Compound	System	Theory	Remark	Result
a free-standing (010) film of 4 cation layers cut from non-polar orthorhombic (Pbcn) Hf0.5Zr0.5O2	indexed on a 4.9 × 5.7 × 5.2 Å cell, Hf and Zr in alternate planes, bare	r2SCAN on r2SCAN+rVV10 geometries	not checked against measurements	surface energy (mean of both faces) 1.4 J/m²; energy relative to the bulk monoclinic (P21/c) phase 665.5 meV per cation; energy of the crystal that it was cut from relative to the bulk monoclinic (P21/c) phase 107.4 meV per cation; magnitude of the difference between its faces' vacuum levels 0.17 eV
slab model of the tetragonal HfO<sub>2</sub> (101) surface (P42/nmc, free-standing, 3 cation layers)	4 adsorbed H<sub>2</sub>O per face per 45 Å² surface unit cell, indices based on a 3.6 × 3.6 × 5.2 Å unit cell	HSE06 on r2SCAN+rVV10 geometries	the same calculation in r2SCAN+rVV10 missed its lab check; it may have no barrier to the lower form; only metastable	surface energy (mean of both faces, relative to the crystal and free H2O at 0 K) -0.2 J/m²; energy change from the bare film (per H2O taken up, negative if favorable) -0.964 eV
substrate-free ZrO<sub>2</sub> film with a thickness of 6 cation layers, cut parallel to the (101) plane of the polar Pca21 crystal	c-axis polarization, 1×2 surface periodicity, positive face gaining and negative face losing 1 O²⁻ per 74 Å²	LDA on r2SCAN+rVV10 geometries	not checked against measurements	surface energy (mean of both faces) 1.9 J/m²; energy relative to the bulk monoclinic (P21/c) phase 754.2 meV per cation; energy of the crystal that it was cut from relative to the bulk monoclinic (P21/c) phase 40.1 meV per cation; energy change from the bare film (per pair of charges put on the faces, negative if favorable) -0.643 eV; vacuum level at the polarization's positive face minus that at its negative face 0.26 eV